{"formula": "regular Si-Si bond with added H and OH near the interface of SiO2 on Si0.5Ge0.5(001) strained to Si", "case": "1.6 Å into the Si0.5Ge0.5 from interface 1", "xc": "TASK", "remark": "one site in one model; shallow levels aren't counted; a lower structure may be missing; its depth differs with its charge", "stable charge state across the Si0.5Ge0.5 band gap [e]": 0.00}